DFT results

O3* dissociation to O2* and O* on the PhEt-covered Ru(0001) surface (1.3 PhEt/nm²), 1.59 nm² cell, PhEt: ethylbenzene by RPBE//rev-vdW-DF2 (remark: no saddle, as the path falls straight to the products; a reactant or product has no intact minimum) -> E_max of the proposed path vs. gas-phase reactant -2.09 eV
clean TiN(100), reaction Hf(NMe2)4 → C8H23HfN4* + H* (by C-H scission, on the surface's metal atoms; Hf(NMe2)4 = tetrakis(dimethylamido)hafnium) at a full inhibitor layer of aniline (bound by aniline → C6H6N* + ½ H2; 4.5 per nm²), in-plane cell area 1.78 nm² by r²SCAN+rVV10 (remark: not checked against measurements; from a constrained structure, not a true saddle) -> transition-state energy referenced to the reactants at infinite separation 2.80 eV, ΔETS, inhibited minus uninhibited surface, each at its best site 4.87 eV
antiparallel bilayer of HfSe2 with its upper layer shifted 5/12 of the cell's long diagonal from AbC CbA stacking, at +2% biaxial strain, sites lettered from the bottom, anions in capitals, AbC AcB is at 1/3 by r²SCAN+rVV10 (remark: not checked against measurements) -> total energy relative to the AbC AcB stacking 7.77 meV per unit cell, interlayer distance between facing atomic planes 3.250 angstrom, potential step (top vacuum minus bottom vacuum) 32.0 mV
conversion of the ring species cyclo[C(CH2)CCHCHCH]* to cyclo[C(CH)CCHCHCH]* with release of H* onto Pt(111) by rev-vdW-DF2 (remark: not checked against measurements) -> reaction energy for separately adsorbed reactants and products 0.31 eV